Computed values

formula	symmetry	functional	remark	enthalpy of formation [eV atom⁻¹]
AgCuIn2Se2S2	P1, no. 1	hybrid DFT (HSE06)	-	-0.6
IrPt	P4/nmm	hybrid DFT (HSE06)	-	0.0
RbNaIn2Si2	P4mm, no. 99	PET-OMat-S (machine-learned potential)	-	0.1
AuSnBi	F-43m	RPA@r2SCAN	doubtful: it includes the strain energy of another functional's geometry	0.0